According to r2SCAN+rVV10, the reaction Hf(NMe2)4 → Hf(NMe2)3* + NMe2* (dissociative adsorption) on AlN(101̄0) surface without adsorbates (0.93 nm² surface cell) (remark: crowded by its periodic images; the saddle covers only a later part of the step) has a Bader charge of the reacting Al atom at the transition state of 2.49 e and a Bader charge of the reacting Hf atom at the transition state of 2.44 e.

At the r2SCAN+rVV10 level, the ligand transfer F* + Hhfac → hfac* + HF, which hands hfac to a top Al atom (originally bonded to 6 F) on (011̄2) surface of α-AlF₃ at its hexacoordinate site (1.92 nm² surface cell) shows a Bader charge of the reacting Al atom at the transition state of 2.67 e, a Bader charge of the reacting F atom at the transition state of -0.79 e, a Bader charge of the reacting H atom at the transition state of 0.74 e and a Bader charge of the reacting O atom at the transition state of -1.27 e.

At the r2SCAN+rVV10 level, the reaction O-AlCl2* + OH → O-AlCl(OH)* + Cl (ligand's substitution by a radical; following O-H* + AlCl3 → O-AlCl2* + HCl; the grafted Al is bonded to one O and one OH of the surface) on α-cristobalite SiO2(101) with 4.9 single silanols per nm² (1.63 nm² cell) (remark: charges from the smooth valence density) shows a Bader charge of the reacting Al atom at the transition state of 2.48 e, a Bader charge of the reacting Cl atom at the transition state of -0.34 e and a Bader charge of the reacting O atom at the transition state of -1.17 e.

At the r2SCAN+rVV10 level, the reaction OH* + BuNH2 → C4H10N* + H2O (BuNH2 = butylamine) on OH-terminated amorphous Al₂O₃ (7.2 OH nm⁻²) (1.11 nm² supercell) (remark: one patch of a glass that a learned potential made; the slab has a lower form) shows a Bader charge of the reacting Al atom at the transition state of 2.58 e, a Bader charge of the reacting O atom at the transition state of -1.29 e, a Bader charge of the reacting N atom at the transition state of -1.42 e and a Bader charge of the reacting H atom at the transition state of 0.58 e.